ScTaO₄ (space group #88) by DFT (r2SCAN) (remark: without LO-TO splitting) → highest zone-center phonon frequency 807 cm-1
CsYHf2O6 (space group P-4) by r2SCAN0 (remark: without LO-TO splitting) → highest zone-center phonon frequency 748 cm-1
YMg₅Al₉C₁₀ (space group #8) by r2SCANh (remark: without LO-TO splitting) → highest zone-center phonon frequency 804 cm-1
RbTlEr₄Ta₂W₄O₂₄ (space group #2) by PBE0 (remark: without LO-TO splitting) → highest zone-center phonon frequency 1021 cm-1
Ba₇SrCaSi₁₂O₁₅(CN₂)₆N₈ (space group #1) by PBE0 (remark: without LO-TO splitting) → highest zone-center phonon frequency 2305 cm-1
Cs₄MgCd₂BeAu₄Te₈ (space group #21) by r2SCANh (remark: without LO-TO splitting) → highest zone-center phonon frequency 388 cm-1
HBO₂ (space group #9) by DFT (r2SCAN) (remark: without LO-TO splitting) → highest zone-center phonon frequency 3193 cm-1
Nd₂Zr₃O₉ (space group #2) by HSEsol (remark: without LO-TO splitting) → highest zone-center phonon frequency 799 cm-1
LaYGa2O6 (space group R3) by DFT (r2SCAN) (remark: without LO-TO splitting) → highest zone-center phonon frequency 711 cm-1
SmTaO₄ (space group #36) by DFT (r2SCAN) (remark: without LO-TO splitting) → highest zone-center phonon frequency 848 cm-1
Nb8SiO22 (space group C2) by r2SCANh (remark: without LO-TO splitting) → highest zone-center phonon frequency 1065 cm-1
Pb3Mo2O9 (space group R-3m) by r2SCANh (remark: without LO-TO splitting) → highest zone-center phonon frequency 861 cm-1
ZrNbO₃N (space group #14) by hybrid DFT (HSE06) (remark: without LO-TO splitting) → highest zone-center phonon frequency 839 cm-1
Rb₂NiAs₂ (space group #63) by r2SCAN+rVV10 (remark: without LO-TO splitting) → highest zone-center phonon frequency 329 cm-1
KHI₂ (space group #59) by r2SCANh (remark: without LO-TO splitting) → highest zone-center phonon frequency 1631 cm-1
GaVO₄ (space group #152) by DFT (r2SCAN) (remark: without LO-TO splitting) → highest zone-center phonon frequency 996 cm-1
ordered Na₁.₅Li₀.₅CN₂ (space group #148) by DFT (r2SCAN) (remark: without LO-TO splitting) → highest zone-center phonon frequency 2064 cm-1
MgB₂O₄ (space group #142) by DFT (r2SCAN) (remark: without LO-TO splitting) → highest zone-center phonon frequency 1525 cm-1
Na₃Mg₆Sc(PO₄)₆ (space group #167) by DFT (r2SCAN) (remark: without LO-TO splitting) → highest zone-center phonon frequency 1147 cm-1
RbNbO₃ (space group #160) by DFT (r2SCAN) (remark: without LO-TO splitting) → highest zone-center phonon frequency 609 cm-1
CaB₂O₄-I by DFT (r2SCAN) (remark: without LO-TO splitting) → highest zone-center phonon frequency 1604 cm-1
Sr18NiTi6Ge2O36 (space group Fmmm) by DFT (r2SCAN) (remark: without LO-TO splitting) → highest zone-center phonon frequency 826 cm-1
Ba₂HgMoO₆ (space group #87) by r2SCANh (remark: without LO-TO splitting) → highest zone-center phonon frequency 798 cm-1
CsNa2Be6(BO3)5 (space group C2) by DFT (r2SCAN) (remark: without LO-TO splitting) → highest zone-center phonon frequency 1476 cm-1
In2Po2O7 (space group Fd-3m) by r2SCANh (remark: without LO-TO splitting) → highest zone-center phonon frequency 622 cm-1
V2Mo2O11 (space group Pmn21) by r2SCAN+U (remark: without LO-TO splitting) → highest zone-center phonon frequency 1017 cm-1
β-MnTe₂O₅ by r2SCAN+U (remark: without LO-TO splitting) → highest zone-center phonon frequency 785 cm-1
ordered Cs₀.₇₅Li₀.₂₅SiAsTe (space group #160) by DFT (r2SCAN) (remark: without LO-TO splitting) → highest zone-center phonon frequency 443 cm-1
ordered KTa₀.₂₅Nb₀.₇₅O₂F₂ (space group #13) by r2SCANh (remark: without LO-TO splitting) → highest zone-center phonon frequency 896 cm-1
CaTa₂O₆ (space group #162) by DFT (r2SCAN) (remark: without LO-TO splitting) → highest zone-center phonon frequency 760 cm-1
IrTaO₄ (space group #18) by r2SCANh (remark: without LO-TO splitting) → highest zone-center phonon frequency 832 cm-1
AgPa₃N₄S₂ (space group #160) by hybrid DFT (HSE06) (remark: without LO-TO splitting) → highest zone-center phonon frequency 725 cm-1